Computed values

CuSn₄ (space group Ccce), under biaxial strain of -2% in the (001) plane
functional: LDA
mean atomic volume: 22.3 Å³ per atom